compound  case  method  remark  result
the reaction HI* → H* + I* on Ru(0001) precovered with 1.9 (MeCp) per nm²  1.59 nm² cell  r2SCAN+rVV10//rev-vdW-DF2  the same calculation in rev-vdW-DF2 missed its lab check on clean surfaces' barriers  activation barrier from the adsorbed reactant 0.23 eV; reverse activation barrier from the separately adsorbed products 2.88 eV
reaction WH2Cp2* → WH2(Cp)* + (Cp)* on W(110)  -  optB88-vdW//rev-vdW-DF2  the same calculation in rev-vdW-DF2 missed its lab check; an adsorbate's ring lies on the surface, and has nearly left its metal; the barrier may be too low, as DFT didn't follow the whole path; the barrier may be far too high, as the path may not begin at the reactant's lowest pose; it probably has a faster way to split  activation barrier from the adsorbed reactant 0.52 eV